Relaxed structures from a DFT study of the etch step *Y + *OH + HF(g) + H2O(g) → *Y-F + H2O(g) + H2O(g) (HF turning OH into H2O, with H2O as the proton's relay) on hydroxylated bixbyite Y2O3(111), with 3.1 bridging OH per nm²

They can include metastable forms and reference structures, such as a clean host or a free molecule. Learned potentials proposed many of the starting structures, and made any amorphous part.

A slab (FH15O79Y48), relaxed in r2SCAN+rVV10 with the first 49 atoms held:
143
Lattice="14.9658 0 0 -7.4829 12.9608 0 0 0 27.5" pbc="T T F"
H -1.825 3.313 6.002
H 5.525 9.718 6.001
H -3.696 12.884 6
H 0.259 6.599 6.153
H -1.896 9.438 6.152
H 1.63 9.884 6.155
O -1.912 3.443 6.949
O 5.454 9.577 6.948
O -3.539 12.894 6.947
O 0.044 6.606 7.089
O -1.782 9.615 7.089
O 1.737 9.692 7.09
O 3.625 6.319 7.573
O -3.821 6.657 7.573
O 0.195 12.936 7.573
O 10.947 0.073 7.771
O 9.253 3.141 7.771
O 2.074 3.438 7.77
O 5.58 3.372 7.772
O 7.615 6.438 7.772
O 9.425 9.44 7.77
Y -1.958 5.545 8.085
Y 3.656 8.487 8.086
Y -1.699 11.879 8.085
Y 3.739 2.058 8.239
Y 7.326 2.067 8.162
Y 11.31 2.204 8.24
Y 9.509 5.306 8.162
Y 5.612 5.577 8.162
Y 7.398 8.688 8.24
Y 1.765 5.472 8.426
Y -0.001 8.637 8.361
Y -3.624 8.691 8.426
Y 1.857 11.748 8.427
Y 0.221 2.395 8.503
Y -5.519 11.567 8.505
Y 5.295 11.95 8.504
O 1.839 0.818 8.775
O 13.335 1.179 8.775
O 7.274 10.954 8.776
O 5.481 0.798 9.087
O 11.531 4.343 9.086
O -0.263 4.528 9.118
O 5.435 7.81 9.087
O 3.69 10.464 9.118
O -3.429 10.92 9.118
O -1.657 7.545 9.301
O 1.773 7.75 9.302
O -0.12 10.617 9.302
O 7.567 2.321 10.304
O 5.704 5.247 10.309
O 9.177 5.404 10.307
O 11.028 1.93 10.474
O 3.64 2.442 10.478
O 7.777 8.587 10.483
O 2.051 5.147 10.636
O -4.031 8.612 10.646
O 1.99 12.148 10.643
O 0.229 2.145 10.731
O -5.737 11.682 10.735
O 5.494 12.079 10.738
Y 2.099 0.943 11.117
Y 13.094 1.345 11.111
Y 7.25 10.668 11.114
Y 5.616 1.341 11.189
Y 10.997 4.196 11.189
Y 5.84 7.426 11.192
Y 0.003 4.313 11.321
Y -3.738 10.795 11.327
Y 3.724 10.809 11.334
Y 7.485 4.322 11.357
Y 9.131 1.223 11.476
Y 3.98 4.434 11.485
Y 1.879 7.262 11.512
Y 9.351 7.301 11.49
Y -2.095 7.691 11.541
Y 0.222 10.949 11.534
O -0.224 6.478 11.904
O 1.953 9.496 11.877
O -1.742 9.92 11.929
O 4.023 0.023 12.007
O 12.935 3.474 12.001
O 5.474 9.469 12.021
O 7.187 0.064 12.185
O 11.326 6.197 12.188
O 3.952 6.698 12.193
O 5.788 3.23 12.39
O 9.274 3.4 12.384
O 7.393 6.336 12.389
O 13.19 0.873 13.341
O 7.614 10.981 13.35
O 1.64 1.102 13.355
O 0.281 4.116 13.525
O -4.046 10.658 13.533
O 9.543 0.837 13.556
O 3.438 4.276 13.583
O 9.488 7.842 13.588
O 3.694 11.105 13.578
O 1.661 7.415 13.823
O -1.815 7.811 13.856
O 0.24 10.664 13.899
Y -0.205 6.225 14.147
Y 2.131 9.558 14.082
Y -1.751 3.156 14.21
Y 5.639 9.88 14.221
Y -1.974 10.025 14.167
Y -3.872 12.903 14.219
Y 7.473 12.954 14.313
Y 3.667 6.388 14.424
Y -3.73 6.585 14.425
Y 0.096 12.939 14.433
Y 9.363 3.062 14.536
Y 5.455 3.32 14.543
Y 7.648 6.572 14.54
Y 11.327 0.174 14.57
Y 1.951 3.071 14.578
Y 9.179 9.728 14.577
O 7.354 2.204 14.916
O -2.059 5.197 14.862
O 9.403 5.271 14.915
O 5.714 5.488 14.913
O 4.023 8.553 14.933
O -1.94 12.161 14.853
O 3.814 1.966 15.093
O 11.359 2.335 15.072
O 7.275 8.67 15.062
O 5.738 11.907 15.522
O -0.048 2.038 15.563
O -5.692 11.978 15.56
O 1.89 5.211 15.69
O -3.882 8.739 15.687
O 2.022 12.345 15.913
H 3.491 9.377 16.136
H 2.663 10.816 16.423
H -0.283 2.031 16.495
H 5.649 11.666 16.46
H -5.602 12.152 16.5
H 1.808 5.348 16.637
H -3.736 8.748 16.637
O 2.965 9.951 16.815
H 1.906 12.614 16.829
H 4.103 10.504 17.602
F 4.895 10.961 17.978

A slab (FH15O79Y48), relaxed in r2SCAN+rVV10 with the first 49 atoms held:
143
Lattice="14.9658 0 0 -7.4829 12.9608 0 0 0 27.5" pbc="T T F"
H -1.825 3.313 6.002
H 5.525 9.718 6.001
H -3.696 12.884 6
H 0.259 6.599 6.153
H -1.896 9.438 6.152
H 1.63 9.884 6.155
O -1.912 3.443 6.949
O 5.454 9.577 6.948
O -3.539 12.894 6.947
O 0.044 6.606 7.089
O -1.782 9.615 7.089
O 1.737 9.692 7.09
O 3.625 6.319 7.573
O -3.821 6.657 7.573
O 0.195 12.936 7.573
O 10.947 0.073 7.771
O 9.253 3.141 7.771
O 2.074 3.438 7.77
O 5.58 3.372 7.772
O 7.615 6.438 7.772
O 9.425 9.44 7.77
Y -1.958 5.545 8.085
Y 3.656 8.487 8.086
Y -1.699 11.879 8.085
Y 3.739 2.058 8.239
Y 7.326 2.067 8.162
Y 11.31 2.204 8.24
Y 9.509 5.306 8.162
Y 5.612 5.577 8.162
Y 7.398 8.688 8.24
Y 1.765 5.472 8.426
Y -0.001 8.637 8.361
Y -3.624 8.691 8.426
Y 1.857 11.748 8.427
Y 0.221 2.395 8.503
Y -5.519 11.567 8.505
Y 5.295 11.95 8.504
O 1.839 0.818 8.775
O 13.335 1.179 8.775
O 7.274 10.954 8.776
O 5.481 0.798 9.087
O 11.531 4.343 9.086
O -0.263 4.528 9.118
O 5.435 7.81 9.087
O 3.69 10.464 9.118
O -3.429 10.92 9.118
O -1.657 7.545 9.301
O 1.773 7.75 9.302
O -0.12 10.617 9.302
O 7.57 2.313 10.309
O 5.7 5.239 10.31
O 9.172 5.395 10.308
O 11.026 1.926 10.478
O 3.64 2.443 10.479
O 7.78 8.58 10.478
O 2.045 5.154 10.646
O -4.038 8.607 10.642
O 1.99 12.149 10.643
O 0.228 2.15 10.734
O -5.736 11.688 10.734
O 5.504 12.081 10.733
Y 2.098 0.949 11.115
Y 13.094 1.34 11.114
Y 7.251 10.663 11.112
Y 5.618 1.339 11.19
Y 10.99 4.19 11.188
Y 5.839 7.421 11.19
Y -0.001 4.326 11.316
Y -3.74 10.79 11.319
Y 3.734 10.801 11.323
Y 7.483 4.316 11.362
Y 9.13 1.214 11.489
Y 3.973 4.439 11.489
Y 1.877 7.295 11.538
Y 9.347 7.296 11.49
Y -2.103 7.685 11.536
Y 0.224 10.933 11.538
O -0.222 6.487 11.91
O 1.975 9.521 11.911
O -1.753 9.907 11.911
O 4.018 0.026 12.013
O 12.929 3.472 12.004
O 5.489 9.457 12.006
O 7.187 0.06 12.187
O 11.319 6.19 12.187
O 3.943 6.693 12.193
O 5.783 3.225 12.4
O 9.273 3.39 12.394
O 7.39 6.33 12.392
O 7.615 10.985 13.342
O 13.192 0.869 13.355
O 1.649 1.13 13.37
O 0.267 4.122 13.525
O -4.048 10.66 13.521
O 3.776 11.135 13.528
O 9.536 0.828 13.588
O 3.443 4.264 13.595
O 9.483 7.839 13.587
O 1.642 7.467 13.849
O -1.832 7.804 13.851
O 0.194 10.643 13.856
Y -1.769 3.156 14.203
Y -0.208 6.248 14.153
Y 2.18 9.664 14.151
Y 5.629 9.857 14.215
Y -1.978 10.012 14.153
Y -3.883 12.869 14.21
Y -7.474 12.948 14.305
Y 3.652 6.439 14.426
Y -3.737 6.583 14.427
Y 0.086 12.903 14.424
Y 9.358 3.052 14.546
Y 7.65 6.575 14.543
Y 11.321 0.142 14.576
Y 1.921 3.123 14.561
Y 5.463 3.337 14.551
Y 9.177 9.734 14.581
O -1.953 12.158 14.846
O 7.347 2.196 14.919
O -2.065 5.194 14.863
O 9.396 5.263 14.918
O 5.713 5.491 14.915
O 4.015 8.568 14.867
O 11.358 2.312 15.094
O 7.282 8.672 15.081
O 3.809 1.963 15.185
O -5.703 11.972 15.528
O -0.047 2.031 15.609
O 5.746 11.899 15.562
O 1.849 5.237 15.675
O -3.884 8.74 15.678
O 2.027 11.968 15.691
H 3.157 1.815 16.485
H -0.441 2.081 16.486
H 5.877 11.699 16.493
H -5.494 12.054 16.476
H 1.788 5.303 16.632
H -3.748 8.791 16.629
H 1.961 11.832 16.64
H 1.617 1.701 16.959
O 2.51 1.781 17.326
H 2.63 0.443 17.877
F -4.896 12.432 18.1

A slab (FH15O79Y48), relaxed in r2SCAN+rVV10 with the first 49 atoms held:
143
Lattice="14.9658 0 0 -7.4829 12.9608 0 0 0 27.5" pbc="T T F"
H -1.825 3.313 6.002
H 5.525 9.718 6.001
H -3.696 12.884 6
H 0.259 6.599 6.153
H -1.896 9.438 6.152
H 1.63 9.884 6.155
O -1.912 3.443 6.949
O 5.454 9.577 6.948
O -3.539 12.894 6.947
O 0.044 6.606 7.089
O -1.782 9.615 7.089
O 1.737 9.692 7.09
O 3.625 6.319 7.573
O -3.821 6.657 7.573
O 0.195 12.936 7.573
O 10.947 0.073 7.771
O 9.253 3.141 7.771
O 2.074 3.438 7.77
O 5.58 3.372 7.772
O 7.615 6.438 7.772
O 9.425 9.44 7.77
Y -1.958 5.545 8.085
Y 3.656 8.487 8.086
Y -1.699 11.879 8.085
Y 3.739 2.058 8.239
Y 7.326 2.067 8.162
Y 11.31 2.204 8.24
Y 9.509 5.306 8.162
Y 5.612 5.577 8.162
Y 7.398 8.688 8.24
Y 1.765 5.472 8.426
Y -0.001 8.637 8.361
Y -3.624 8.691 8.426
Y 1.857 11.748 8.427
Y 0.221 2.395 8.503
Y -5.519 11.567 8.505
Y 5.295 11.95 8.504
O 1.839 0.818 8.775
O 13.335 1.179 8.775
O 7.274 10.954 8.776
O 5.481 0.798 9.087
O 11.531 4.343 9.086
O -0.263 4.528 9.118
O 5.435 7.81 9.087
O 3.69 10.464 9.118
O -3.429 10.92 9.118
O -1.657 7.545 9.301
O 1.773 7.75 9.302
O -0.12 10.617 9.302
O 7.572 2.311 10.311
O 5.697 5.241 10.313
O 9.173 5.383 10.304
O 11.026 1.925 10.482
O 3.639 2.449 10.483
O 7.781 8.586 10.468
O -4.042 8.61 10.63
O 1.988 12.141 10.649
O 0.229 2.154 10.735
O 2.047 5.155 10.654
O -5.737 11.683 10.727
O 5.5 12.083 10.734
Y 2.103 0.942 11.099
Y 13.092 1.344 11.113
Y 7.251 10.664 11.103
Y 5.615 1.347 11.195
Y 10.988 4.186 11.189
Y 5.835 7.419 11.19
Y 0.011 4.32 11.325
Y -3.744 10.794 11.315
Y 3.733 10.794 11.324
Y 7.473 4.314 11.373
Y 9.127 1.211 11.492
Y 3.981 4.444 11.521
Y 9.339 7.292 11.466
Y -2.127 7.698 11.51
Y 0.225 10.929 11.54
Y 1.894 7.28 11.551
O -0.232 6.505 11.886
O 1.973 9.496 11.936
O -1.756 9.912 11.9
O 4.023 0.015 11.994
O 12.938 3.478 12.016
O 5.493 9.465 11.997
O 7.184 0.054 12.193
O 11.313 6.187 12.175
O 3.946 6.709 12.207
O 5.784 3.221 12.41
O 9.271 3.386 12.397
O 7.413 6.347 12.358
O 1.624 1.085 13.324
O 7.622 10.986 13.338
O 13.174 0.872 13.351
O -4.051 10.649 13.518
O 3.766 11.146 13.522
O 9.523 0.83 13.595
O 0.276 4.165 13.563
O 3.433 4.295 13.618
O 9.484 7.849 13.564
O -1.88 7.817 13.823
O 0.187 10.635 13.855
O 1.627 7.398 13.964
Y -0.29 6.29 14.079
Y -1.983 10.02 14.14
Y -1.766 3.165 14.224
Y 2.182 9.66 14.166
Y 5.632 9.868 14.2
Y -3.874 12.881 14.195
Y 7.47 12.952 14.282
Y -3.766 6.58 14.413
Y 0.077 12.901 14.426
Y 1.954 3.031 14.53
Y 9.346 3.049 14.549
Y 3.717 6.444 14.495
Y 7.661 6.589 14.512
Y 11.312 0.147 14.572
Y 5.446 3.329 14.602
Y 9.174 9.729 14.562
O 5.772 5.516 14.777
O 4.019 8.599 14.818
O -2.086 5.208 14.877
O 9.395 5.264 14.916
O -1.956 12.137 14.877
O 7.346 2.178 14.957
O 3.799 1.915 15.056
O 11.349 2.317 15.099
O 7.286 8.686 15.08
O -0.052 2.027 15.551
O 5.739 11.904 15.56
O -5.708 11.978 15.554
O -3.915 8.718 15.695
O 2.026 11.946 15.692
O 2.292 4.833 16.014
H -0.262 2.04 16.488
H 5.845 11.68 16.489
H -5.576 12.174 16.485
H 3.582 4.255 16.639
H -3.774 8.725 16.645
H 1.962 11.813 16.641
H 1.846 5.182 16.79
O 4.544 4.062 16.954
F 4.358 6.583 17.053
H 4.666 5.681 17.154
H 4.488 3.317 17.56

A slab (FH11O77Y48), relaxed in r2SCAN+rVV10 with the first 49 atoms held:
137
Lattice="14.9658 0 0 -7.4829 12.9608 0 0 0 27.5" pbc="T T F"
H -1.825 3.313 6.002
H 5.525 9.718 6.001
H -3.696 12.884 6
H 0.259 6.599 6.153
H -1.896 9.438 6.152
H 1.63 9.884 6.155
O -1.912 3.443 6.949
O 5.454 9.578 6.948
O -3.539 12.894 6.947
O 0.044 6.606 7.089
O -1.782 9.615 7.089
O 1.737 9.692 7.09
O 3.625 6.319 7.573
O -3.821 6.657 7.573
O 0.195 12.936 7.573
O 10.947 0.073 7.771
O 9.253 3.142 7.771
O 2.074 3.438 7.77
O 5.58 3.372 7.772
O 7.615 6.438 7.772
O 9.425 9.44 7.77
Y -1.958 5.546 8.085
Y 3.656 8.487 8.086
Y -1.699 11.879 8.085
Y 3.739 2.058 8.239
Y 7.326 2.067 8.162
Y 11.31 2.204 8.24
Y 9.509 5.306 8.162
Y 5.612 5.577 8.162
Y 7.398 8.688 8.24
Y 1.765 5.472 8.426
Y -0.001 8.637 8.362
Y -3.624 8.691 8.426
Y 1.857 11.748 8.427
Y 0.221 2.395 8.503
Y -5.519 11.567 8.505
Y 5.295 11.95 8.504
O 1.839 0.818 8.775
O 13.334 1.179 8.775
O 7.274 10.954 8.776
O 5.481 0.798 9.087
O 11.531 4.343 9.086
O -0.264 4.528 9.118
O 5.435 7.81 9.087
O 3.69 10.464 9.118
O -3.429 10.92 9.118
O -1.657 7.545 9.301
O 1.773 7.75 9.302
O -0.12 10.617 9.302
O 7.575 2.311 10.307
O 5.706 5.243 10.307
O 9.174 5.395 10.307
O 11.027 1.926 10.478
O 3.642 2.442 10.475
O 7.779 8.581 10.477
O 2.044 5.156 10.644
O -4.041 8.608 10.641
O 1.991 12.145 10.645
O 0.229 2.149 10.733
O -5.737 11.687 10.734
O 5.504 12.081 10.734
Y 2.102 0.948 11.111
Y 13.093 1.342 11.112
Y 7.252 10.664 11.112
Y 5.62 1.338 11.189
Y 10.994 4.189 11.189
Y 5.837 7.421 11.19
Y 0.006 4.319 11.325
Y -3.744 10.795 11.324
Y 3.735 10.798 11.325
Y 7.485 4.316 11.359
Y 9.132 1.213 11.488
Y 3.977 4.437 11.48
Y 1.876 7.29 11.537
Y 9.342 7.295 11.485
Y -2.112 7.69 11.529
Y 0.226 10.932 11.538
O -0.23 6.49 11.905
O 1.976 9.512 11.916
O -1.755 9.91 11.909
O 4.024 0.024 12.009
O 12.934 3.471 12.01
O 5.492 9.459 12.008
O 7.188 0.056 12.189
O 11.314 6.19 12.185
O 3.94 6.699 12.191
O 5.794 3.224 12.387
O 9.276 3.389 12.392
O 7.388 6.33 12.391
O 1.644 1.121 13.35
O 7.623 10.985 13.348
O 13.185 0.867 13.35
O 0.272 4.135 13.542
O -4.051 10.663 13.53
O 3.773 11.13 13.532
O 9.536 0.824 13.585
O 3.457 4.267 13.573
O 9.475 7.842 13.582
O -1.849 7.808 13.845
O 1.631 7.45 13.875
O 0.195 10.638 13.856
Y -0.234 6.257 14.129
Y -1.978 10.019 14.147
Y -1.76 3.158 14.219
Y 2.181 9.654 14.154
Y 5.626 9.853 14.215
Y -3.867 12.906 14.218
Y 0.002 0.002 14.288
Y 3.65 6.416 14.423
Y -3.751 6.579 14.422
Y 0.088 12.902 14.425
Y 9.356 3.051 14.544
Y 5.456 3.323 14.54
Y 7.636 6.572 14.544
Y 11.319 0.144 14.573
Y 1.961 3.089 14.57
Y 9.177 9.727 14.572
O 7.352 2.185 14.923
O -2.077 5.199 14.865
O 9.385 5.264 14.921
O 5.708 5.493 14.92
O 4.017 8.56 14.858
O -1.949 12.15 14.87
O 3.812 1.969 15.099
O 11.354 2.312 15.095
O 7.283 8.674 15.094
O -0.041 2.039 15.561
F 1.964 5.188 15.617
O 5.748 11.9 15.561
O -5.698 11.987 15.561
O -3.908 8.722 15.695
O 2.026 11.972 15.697
H -0.259 2.056 16.497
H 5.857 11.696 16.493
H -5.574 12.184 16.493
H -3.756 8.732 16.644
H 1.959 11.837 16.646

A slab (FH11O77Y48), relaxed in r2SCAN+rVV10 with the first 49 atoms held:
137
Lattice="14.9658 0 0 -7.4829 12.9608 0 0 0 27.5" pbc="T T F"
H -1.825 3.313 6.002
H 5.525 9.718 6.001
H -3.696 12.884 6
H 0.259 6.599 6.153
H -1.896 9.438 6.152
H 1.63 9.884 6.155
O -1.912 3.443 6.949
O 5.454 9.577 6.948
O -3.539 12.894 6.947
O 0.044 6.606 7.089
O -1.782 9.615 7.089
O 1.737 9.692 7.09
O 3.625 6.319 7.573
O -3.821 6.657 7.573
O 0.195 12.936 7.573
O 10.947 0.073 7.771
O 9.253 3.141 7.771
O 2.074 3.438 7.77
O 5.58 3.372 7.772
O 7.615 6.438 7.772
O 9.425 9.44 7.77
Y -1.958 5.545 8.085
Y 3.656 8.487 8.086
Y -1.699 11.879 8.085
Y 3.739 2.058 8.239
Y 7.326 2.067 8.162
Y 11.31 2.204 8.24
Y 9.509 5.306 8.162
Y 5.612 5.577 8.162
Y 7.398 8.688 8.24
Y 1.765 5.472 8.426
Y -0.001 8.637 8.361
Y -3.624 8.691 8.426
Y 1.857 11.748 8.427
Y 0.221 2.395 8.503
Y -5.519 11.567 8.505
Y 5.295 11.95 8.504
O 1.839 0.818 8.775
O 13.335 1.179 8.775
O 7.274 10.954 8.776
O 5.481 0.798 9.087
O 11.531 4.343 9.086
O -0.263 4.528 9.118
O 5.435 7.81 9.087
O 3.69 10.464 9.118
O -3.429 10.92 9.118
O -1.657 7.545 9.301
O 1.773 7.75 9.302
O -0.12 10.617 9.302
O 7.571 2.313 10.308
O 5.703 5.242 10.308
O 9.174 5.395 10.308
O 11.026 1.927 10.477
O 3.64 2.443 10.479
O 7.78 8.58 10.477
O 2.044 5.156 10.643
O -4.037 8.607 10.644
O 1.991 12.149 10.643
O 0.229 2.147 10.733
O -5.736 11.684 10.736
O 5.505 12.081 10.733
Y 2.101 0.946 11.112
Y 13.093 1.343 11.11
Y 7.25 10.662 11.111
Y 5.616 1.342 11.19
Y 10.993 4.188 11.189
Y 5.838 7.42 11.189
Y 0.005 4.32 11.323
Y -3.741 10.792 11.325
Y 3.735 10.8 11.323
Y 7.483 4.317 11.36
Y 9.13 1.215 11.487
Y 3.971 4.442 11.488
Y 1.876 7.294 11.537
Y 9.346 7.294 11.484
Y -2.103 7.685 11.537
Y 0.226 10.935 11.536
O -0.225 6.485 11.911
O 1.975 9.52 11.91
O -1.751 9.907 11.911
O 4.025 0.023 12.016
O 12.931 3.469 12.009
O 5.488 9.457 12.005
O 7.187 0.06 12.188
O 11.317 6.19 12.188
O 3.943 6.703 12.188
O 5.785 3.231 12.391
O 9.274 3.39 12.392
O 7.391 6.331 12.393
O 13.19 0.86 13.346
O 7.606 10.974 13.346
O 1.642 1.105 13.353
O 0.274 4.12 13.53
O -4.045 10.657 13.534
O 3.777 11.132 13.531
O 9.536 0.825 13.585
O 3.433 4.289 13.585
O 9.48 7.846 13.58
O 1.639 7.465 13.855
O -1.837 7.804 13.856
O 0.198 10.645 13.856
Y -0.205 6.238 14.148
Y 2.181 9.658 14.148
Y -1.971 10.015 14.148
Y -1.758 3.156 14.217
Y 5.627 9.853 14.214
Y -3.869 12.902 14.218
Y 7.479 12.957 14.28
Y 3.652 6.43 14.424
Y -3.737 6.578 14.424
Y 0.085 12.906 14.423
Y 9.357 3.052 14.542
Y 5.452 3.329 14.542
Y 7.641 6.571 14.544
Y 11.318 0.143 14.574
Y 1.953 3.082 14.574
Y 9.178 9.72 14.565
O 7.35 2.193 14.921
O -2.066 5.195 14.872
O 9.392 5.265 14.919
O 5.709 5.499 14.923
O 4.013 8.57 14.874
O -1.948 12.15 14.865
O 3.814 1.968 15.081
O 11.356 2.31 15.092
O 7.287 8.673 15.095
F -5.693 11.984 15.438
O -0.047 2.025 15.556
O 5.759 11.898 15.563
O 1.877 5.215 15.698
O -3.916 8.722 15.697
O 2.028 11.979 15.699
H -0.258 2.017 16.493
H 5.862 11.7 16.497
H 1.792 5.338 16.647
H -3.772 8.743 16.647
H 1.962 11.842 16.648

A slab (FH11O77Y48), relaxed in r2SCAN+rVV10 with the first 49 atoms held:
137
Lattice="14.9658 0 0 -7.4829 12.9608 0 0 0 27.5" pbc="T T F"
H -1.825 3.313 6.002
H 5.525 9.718 6.001
H -3.696 12.884 6
H 0.259 6.599 6.153
H -1.896 9.438 6.152
H 1.63 9.884 6.155
O -1.912 3.443 6.949
O 5.454 9.577 6.948
O -3.539 12.894 6.947
O 0.044 6.606 7.089
O -1.782 9.615 7.089
O 1.737 9.692 7.09
O 3.625 6.319 7.573
O -3.821 6.657 7.573
O 0.195 12.936 7.573
O 10.947 0.073 7.771
O 9.253 3.141 7.771
O 2.074 3.438 7.77
O 5.58 3.372 7.772
O 7.615 6.438 7.772
O 9.425 9.44 7.77
Y -1.958 5.545 8.085
Y 3.656 8.487 8.086
Y -1.699 11.879 8.085
Y 3.739 2.058 8.239
Y 7.326 2.067 8.162
Y 11.31 2.204 8.24
Y 9.509 5.306 8.162
Y 5.612 5.577 8.162
Y 7.398 8.688 8.24
Y 1.765 5.472 8.426
Y -0.001 8.637 8.361
Y -3.624 8.691 8.426
Y 1.857 11.748 8.427
Y 0.221 2.395 8.503
Y -5.519 11.567 8.505
Y 5.295 11.95 8.504
O 1.839 0.818 8.775
O 13.335 1.179 8.775
O 7.274 10.954 8.776
O 5.481 0.798 9.087
O 11.531 4.343 9.086
O -0.263 4.528 9.118
O 5.435 7.81 9.087
O 3.69 10.464 9.118
O -3.429 10.92 9.118
O -1.657 7.545 9.301
O 1.773 7.75 9.302
O -0.12 10.617 9.302
O 7.571 2.313 10.308
O 5.699 5.241 10.307
O 9.173 5.393 10.307
O 11.027 1.927 10.477
O 3.64 2.443 10.478
O 7.779 8.58 10.476
O 2.042 5.158 10.645
O -4.038 8.607 10.645
O 1.994 12.15 10.643
O 0.229 2.148 10.733
O -5.735 11.683 10.734
O 5.507 12.08 10.733
Y 2.101 0.945 11.112
Y 13.095 1.342 11.112
Y 7.254 10.661 11.112
Y 5.616 1.341 11.189
Y 10.993 4.189 11.189
Y 5.835 7.419 11.189
Y 0.003 4.322 11.324
Y -3.743 10.792 11.325
Y 3.739 10.8 11.324
Y 7.48 4.315 11.359
Y 9.131 1.216 11.487
Y 3.97 4.441 11.488
Y 1.874 7.294 11.538
Y 9.34 7.293 11.482
Y -2.105 7.686 11.537
Y 0.232 10.939 11.532
O -0.23 6.487 11.915
O 1.978 9.52 11.909
O -1.747 9.909 11.907
O 4.025 0.02 12.009
O 12.93 3.469 12.007
O 5.494 9.458 12.01
O 7.189 0.061 12.186
O 11.317 6.192 12.191
O 3.94 6.703 12.188
O 5.783 3.229 12.392
O 9.274 3.391 12.391
O 7.381 6.326 12.389
O 13.187 0.861 13.349
O 7.633 10.972 13.35
O 1.643 1.104 13.35
O 0.272 4.121 13.531
O -4.039 10.656 13.539
O 3.779 11.132 13.53
O 9.538 0.828 13.583
O 3.431 4.285 13.586
O 9.455 7.828 13.577
O 0.203 10.65 13.848
O 1.636 7.467 13.855
O -1.843 7.815 13.873
Y 2.184 9.659 14.147
Y -1.952 10.026 14.134
Y -1.76 3.155 14.214
Y -0.209 6.239 14.154
Y 5.63 9.851 14.218
Y -3.866 12.902 14.219
Y -7.48 12.953 14.288
Y 3.649 6.429 14.425
Y -3.746 6.584 14.42
Y 0.09 12.912 14.423
Y 9.358 3.055 14.544
Y 5.448 3.329 14.544
Y 7.637 6.569 14.541
Y 11.321 0.144 14.573
Y 1.949 3.081 14.573
Y 9.18 9.716 14.568
O 7.35 2.195 14.919
O -2.075 5.196 14.858
O 9.389 5.266 14.919
O 5.702 5.497 14.923
O 4.015 8.569 14.871
O -1.942 12.153 14.866
O 3.81 1.968 15.095
O 11.355 2.311 15.094
O 7.286 8.671 15.098
O -0.048 2.028 15.562
F -3.947 8.681 15.606
O 5.749 11.896 15.561
O -5.694 11.973 15.56
O 1.87 5.216 15.696
O 2.026 11.978 15.696
H -0.278 2.038 16.494
H 5.857 11.69 16.493
H -5.569 12.154 16.496
H 1.787 5.343 16.645
H 1.96 11.841 16.645

A slab (FH11O77Y48), relaxed in r2SCAN+rVV10 with the first 49 atoms held:
137
Lattice="14.9658 0 0 -7.4829 12.9608 0 0 0 27.5" pbc="T T F"
H -1.825 3.313 6.002
H 5.525 9.718 6.001
H -3.696 12.884 6
H 0.259 6.599 6.153
H -1.896 9.438 6.152
H 1.63 9.884 6.155
O -1.912 3.443 6.949
O 5.454 9.577 6.948
O -3.539 12.894 6.947
O 0.044 6.606 7.089
O -1.782 9.615 7.089
O 1.737 9.692 7.09
O 3.625 6.319 7.573
O -3.821 6.657 7.573
O 0.195 12.936 7.573
O 10.947 0.073 7.771
O 9.253 3.141 7.771
O 2.074 3.438 7.77
O 5.58 3.372 7.772
O 7.615 6.438 7.772
O 9.425 9.44 7.77
Y -1.958 5.545 8.085
Y 3.656 8.487 8.086
Y -1.699 11.879 8.085
Y 3.739 2.058 8.239
Y 7.326 2.067 8.162
Y 11.31 2.204 8.24
Y 9.509 5.306 8.162
Y 5.612 5.577 8.162
Y 7.398 8.688 8.24
Y 1.765 5.472 8.426
Y -0.001 8.637 8.361
Y -3.624 8.691 8.426
Y 1.857 11.748 8.427
Y 0.221 2.395 8.503
Y -5.519 11.567 8.505
Y 5.295 11.95 8.504
O 1.839 0.818 8.775
O 13.335 1.179 8.775
O 7.274 10.954 8.776
O 5.481 0.798 9.087
O 11.531 4.343 9.086
O -0.263 4.528 9.118
O 5.435 7.81 9.087
O 3.69 10.464 9.118
O -3.429 10.92 9.118
O -1.657 7.545 9.301
O 1.773 7.75 9.302
O -0.12 10.617 9.302
O 7.57 2.315 10.308
O 5.703 5.243 10.308
O 9.174 5.4 10.307
O 11.026 1.928 10.476
O 3.641 2.442 10.477
O 7.781 8.582 10.478
O 2.044 5.153 10.642
O -4.035 8.608 10.644
O 1.991 12.148 10.646
O 0.227 2.146 10.733
O -5.736 11.683 10.734
O 5.504 12.08 10.734
Y 2.1 0.945 11.111
Y 13.091 1.342 11.111
Y 7.253 10.663 11.113
Y 5.616 1.341 11.19
Y 10.993 4.193 11.188
Y 5.838 7.421 11.189
Y 0.003 4.317 11.323
Y -3.74 10.792 11.324
Y 3.736 10.801 11.325
Y 7.482 4.32 11.359
Y 9.13 1.22 11.483
Y 3.973 4.439 11.486
Y 1.876 7.284 11.532
Y 9.346 7.297 11.488
Y -2.101 7.686 11.537
Y 0.226 10.935 11.538
O -0.225 6.482 11.908
O 1.973 9.514 11.907
O -1.749 9.91 11.916
O 4.024 0.023 12.007
O 12.929 3.468 12.009
O 5.49 9.46 12.009
O 7.189 0.058 12.192
O 11.319 6.192 12.188
O 3.944 6.699 12.186
O 5.785 3.229 12.391
O 9.273 3.4 12.388
O 7.39 6.334 12.392
O 13.17 0.859 13.35
O 1.637 1.104 13.348
O 7.619 10.98 13.351
O 0.27 4.117 13.53
O -4.049 10.66 13.53
O 3.767 11.125 13.539
O 9.536 0.853 13.577
O 3.433 4.281 13.583
O 9.481 7.841 13.586
O 1.641 7.454 13.848
O -1.832 7.804 13.854
O 0.207 10.644 13.873
Y -0.208 6.234 14.147
Y 2.177 9.633 14.134
Y -1.764 3.154 14.217
Y 5.625 9.852 14.219
Y -1.976 10.016 14.156
Y -3.869 12.903 14.214
Y 7.477 12.956 14.289
Y 3.656 6.421 14.423
Y -3.737 6.58 14.423
Y 0.094 12.907 14.42
Y 9.355 3.057 14.541
Y 5.451 3.324 14.544
Y 7.643 6.572 14.544
Y 11.309 0.147 14.568
Y 1.95 3.08 14.573
Y 9.178 9.728 14.573
O 7.35 2.191 14.92
O -2.068 5.194 14.871
O 9.394 5.269 14.923
O 5.71 5.493 14.92
O 4.014 8.561 14.866
O -1.945 12.154 14.859
O 3.808 1.966 15.094
O 11.351 2.31 15.098
O 7.284 8.672 15.095
O -0.053 2.029 15.561
O 5.734 11.9 15.561
O -5.701 11.984 15.561
F 2.01 12.036 15.607
O 1.88 5.211 15.696
O -3.893 8.734 15.693
H -0.286 2.039 16.494
H 5.825 11.7 16.496
H -5.577 12.178 16.494
H 1.796 5.338 16.645
H -3.742 8.744 16.642
